Simulation summary

a stack of MoS2, WS2 and MoS2 (bottom to top) in AbA CaC AbA stacking, sites lettered from the bottom, anions in capitals, strained to a common lattice | optB86b-vdW (remark: not checked against measurements) | lattice parameter a: 3.164 Å | binding energy per pair of adjacent layers: 25.06 meV/Å^2 | potential step (top vacuum minus bottom vacuum): 0.0 mV | out-of-plane 2D polarization (positive upward): 0.000 pC/m